Calculated properties

InP (F-43m) with Se on 1.56% of the P sites (3.1×10²⁰ cm⁻³) (periodic array of neutral dopants, at the undoped r2SCAN+rVV10 lattice, no spin-orbit coupling) was studied in DFT-r2SCAN (remark: not checked against measurements), where its ratio of free-electron concentration to dopant concentration equals 1.

hexagonal ZnO (P63mc) with Hf substituting for 6.25% of the Zn atoms (2.6×10²¹ cm⁻³) (periodic array of neutral dopants, at the undoped r2SCAN lattice, no spin-orbit coupling) was studied in LAK on r2SCAN geometries (remark: not checked against measurements), where its ratio of free-electron concentration to dopant concentration equals 2.

Within HSE06 on r2SCAN geometries, phosphorus-doped 4H-SiC (P6_3mc) containing 3.0×10²¹ cm⁻³ of substitutional P_Si (6.25% of that sublattice) (periodic array of neutral dopants, site beside 4 C (quasi-cubic), at the undoped r2SCAN lattice, site symmetry 3m, no spin-orbit coupling) (remark: not checked against measurements; another form is close in energy, and other methods may prefer it) is found to have a ratio of free-electron concentration to dopant concentration of 1.

Within LAK on r2SCAN geometries, Ia-3 In₂O₃ with 9.5×10²⁰ Hf atoms/cm³ occupying 3.12% of the In positions (periodic array of neutral dopants, site beside 6 O, at the undoped r2SCAN lattice, site symmetry 2, no spin-orbit coupling) (remark: not checked against measurements; another form is close in energy, and other methods may prefer it) is found to have a ratio of free-electron concentration to dopant concentration of 1.